Computed values

crystal; space group; system; functional; result
Ge2SSe3; -; neutral Se vacancy (site 1 of 3) in a sheet, 36-atom cell; DFT-PBEsol; "thickness t measured between outermost atomic centres 3.181 Å; average outward movement of the atoms coordinating the defect site 0.281 Å; greatest distance moved by any host atom 0.289 Å"
ordered GeS0.25Se0.75; -; neutral Se vacancy (V_Se) (site 2 of 3) in a sheet, periodic cell with 32 atoms; DFT-PBEsol; "thickness t measured between outermost atomic centres 2.682 Å; average outward movement of the atoms coordinating the defect site -0.222 Å; greatest distance moved by any host atom 0.580 Å"
ordered Bi2Se0.5Te2.5; -; neutral Te vacancy (V_Te) (site 2 of 3) in a sheet, periodic cell with 20 atoms; DFT-PBEsol; "thickness t measured between outermost atomic centres 7.450 Å; average outward movement of the atoms coordinating the defect site -0.077 Å; greatest distance moved by any host atom 0.155 Å"
TiSTe; -; neutral Te-on-Ti antisite (Te_Ti) in a sheet, +3% in-plane biaxial strain, 36-atom supercell; DFT-PBEsol; "thickness t measured between outermost atomic centres 3.116 Å; average outward movement of the atoms coordinating the defect site 0.167 Å; greatest distance moved by any host atom 0.298 Å"
Sb2SeTe2; -; neutral Sb vacancy (V_Sb) (next to 6 Te) in a sheet, periodic cell with 35 atoms; DFT-PBEsol; "thickness t measured between outermost atomic centres 7.259 Å; average outward movement of the atoms coordinating the defect site -0.274 Å; greatest distance moved by any host atom 0.482 Å"
TaSnSe4; P2/m; 2D sheet, 1L nanosheet; PBE+D3(BJ); "thickness t measured between outermost atomic centres 3.151 Å; a-axis length 3.624 Å; unit cell dimension b 6.750 Å"
Mo3Se2S4; -; neutral Se vacancy (V_Se) in a sheet, periodic cell with 36 atoms; DFT-PBE; "thickness t measured between outermost atomic centres 3.475 Å; average outward movement of the atoms coordinating the defect site -0.004 Å; greatest distance moved by any host atom 0.102 Å"
hafnium disulfide; -; neutral Hf vacancy (V_Hf) in a sheet, periodic cell with 36 atoms; DFT-PBEsol; "thickness t measured between outermost atomic centres 3.156 Å; average outward movement of the atoms coordinating the defect site -0.083 Å; greatest distance moved by any host atom 0.564 Å"
MgAl2H8; -; neutral Al vacancy in a sheet, 44-atom cell; DFT-r2SCAN; "thickness t measured between outermost atomic centres 6.479 Å; average outward movement of the atoms coordinating the defect site -0.488 Å; greatest distance moved by any host atom 0.754 Å"
NbSSe; -; Br substituting for Se in a sheet, 25% Br; DFT-PBEsol; "thickness t measured between outermost atomic centres 3.264 Å; average of the 3 shortest interatomic distances from the doping site 2.673 Å; areal strain based on area per atom -0.162 %"
nickel hydride; -; slab model of the (001) surface, t ≈ 11 Å, outermost Ni atoms replaced with Li; DFT-PBEsol; "thickness t measured between outermost atomic centres 9.213 Å; substituent–host NN distance in the slab 1.843 Å"
niobium pentoxide; -; neutral Nb vacancy (V_Nb) (5-fold site) in a sheet, periodic cell with 28 atoms; DFT-PBEsol; "thickness t measured between outermost atomic centres 7.891 Å; average outward movement of the atoms coordinating the defect site 0.540 Å; greatest distance moved by any host atom 2.228 Å"